First-principles data

Crystal, Symmetry, Method, B0 [GPa]
W3OsC4, P-6m2, r²SCAN, 408